Calculated properties

At the r2SCAN meta-GGA level, LiCa2ReN4 (P21/m, #11) shows an E_above_hull of 0.0 meV atom⁻¹, an atomization energy per atom of 5.10 eV atom⁻¹, a calculated density of 5.16 g cm⁻³ and a DFT+SOC formation energy of -1.037 eV atom⁻¹.
According to r²SCAN+rVV10, Cs2NbOCl5 (I4mm, #107) has an E_above_hull of 0.0 meV atom⁻¹, an atomization energy per atom of 4.18 eV atom⁻¹ and a calculated density of 3.53 g cm⁻³.